When a vacancy on the Ga sublattice adjacent to substitutional N on the As site in GaAs (lowest formation energy configuration for each q) is calculated with DD-r2SCAN (remark: the spin is unsure), the transition level above valence band (-1/-2) is 0.45 eV, the pressure coefficient of the transition level's height above the valence band (-1/-2) is -3 meV/GPa and the pressure coefficient of the transition level's depth below the conduction band (-1/-2) is 116 meV/GPa.